Calculated properties

P21/c Hf0.5Zr0.5O2 co-doped with 6.25% Al on the cation sublattice and 3.12% H on the anion sublattice, relaxed lattice parameters and positions (zero stress), one Hf15Zr15Al2O62H2 SQS, no configurational averaging; r2SCAN+rVV10; calculated density 7.704 g cm⁻³; effective polar phonon wavenumber 358 1/cm
wurtzite AlN with Mg on 25% of the cation sites and Hf on 25% of the cation sites, with the dopants filling adjacent basal planes in turn, stress-free, Al24Mg12Hf12N48 cell; r2SCAN+rVV10; calculated density 5.382 g cm⁻³; effective frequency of polar phonons polarized perpendicular to c 579 1/cm; effective polar phonon frequency along c 549 1/cm
nickel monoaluminide (Pm-3m, no. 221), Cl randomly substituted for Ni, defect-to-lattice-site ratio 11.8:100, corresponding to 24% of the nickel positions; PBEsol (remark: the lattice partly rebuilt itself on relaxing; a cell changed shape, which a film might not allow); theoretical density 4.73 g cm⁻³; volume change relative to the perfect crystal with the same number of lattice sites (uncertainty at least 0.5 percentage points) 20.6 %
cobalt disilicide (Fm-3m, no. 225), Sb randomly substituted for Si, defect-to-lattice-site ratio 2.9:100, corresponding to 4% of the silicon positions; PBEsol; theoretical density 5.34 g cm⁻³; volume change relative to the perfect crystal with the same number of lattice sites (uncertainty at least 0.5 percentage points) 2.2 %
CuAl2 (I4/mcm), randomly placed Ti atoms on Al sites, 11.9 per 100 lattice sites, or 18% of the Al sites; PBEsol; theoretical density 4.78 g cm⁻³; volume change relative to the perfect crystal with the same number of lattice sites (uncertainty at least 0.5 percentage points) -0.2 %
P42/nmc tetragonal ZrO2:(Y,Cl), Y on 3.12% of cation sites, Cl on 1.56% of anion sites, relaxed lattice parameters and positions (zero stress), one Zr31YO63Cl SQS, no configurational averaging; r2SCAN+rVV10 (remark: the tetragonal cell is distorted, and is tetragonal only on average); calculated density 5.981 g cm⁻³
solid C8H18Cl2N2Sb2 (SMILES CC(C)(C)[N]1[Sb]2([Cl])=[Sb]1([Cl])[N]2C(C)(C)C), crystal of discrete molecules packed in P21/c, 12 f.u. in the primitive cell; rev-vdW-DF2 (remark: the crystal's bond lengths may be wrong, to judge by measurements; the crystal's structure is less sure, from a coarse mesh); calculated density 2.180 g cm⁻³; lattice constant along the unique axis 14.364 Å
solid In2(C4H7O3)2(Me)4 (C4H7O3 has SMILES COC(=O)C(C)[O-]), molecular crystal, space group P21; rev-vdW-DF2; calculated density 1.834 g cm⁻³; lattice constant along the unique axis 8.440 Å; wavenumber of the softest optical mode at Γ 27 1/cm
PtAl2 (Fm-3m), randomly placed Al vacancies, 5.8 per 100 lattice sites, or 9% of the Al sites; PBEsol (remark: the lattice partly rebuilt itself on relaxing; a cell changed shape, which a film might not allow); theoretical density 8.40 g cm⁻³; volume change relative to the perfect crystal with the same number of lattice sites (uncertainty at least 0.5 percentage points) -5.7 %